DFT results

## auric bromide [P-1]
HSE06+D3 results
computed band gap E<sub>g</sub>: 1.73 eV